crystal; space group; case; functional; remark; minimum optical phonon frequency ω_min at the Γ point (imaginary modes negative) [cm-1]
ordered Ta0.5Nb0.5P; P-6m2; 4 GPa; PBE; -; 187.3
tungsten disulfide; P63/mmc; -; PBE+D3(BJ); -; 29.22
monoclinic InSe; C2/m; -; LDA; doubtful: it relaxed to a cell whose proportions differ from the given one's by over 8%; 47.68
FePtNi2; R-3m; -; EAM (force field); -; 65.24
trigonal selenium; P3221; biaxially strained by -1.6% in the (0001) plane; optB88-vdW; -; 119.1
Pb2SSe; P3m1; -; PET-MAD-S 1.6 (machine-learned potential); -; 39.38
TiSiTe2; Pmm2; -; LDA; -; -25.96
orthorhombic dicalcium silicide; -; -3% axial strain in the [010] direction; r²SCAN; -; 93.99